Calculated properties

Task: estimate the DFT (PBE) result for Sr3Ti2ZrO9 (space group P4/mmm, tetragonal).
Answer: volume per atom 13.0 Å³/atom

Q: What does TPSS give for GaAl3Sb4 (space group Cc, monoclinic)?
A: The reciprocal of the direction-averaged inverse hole effective mass is 0.150 m_0.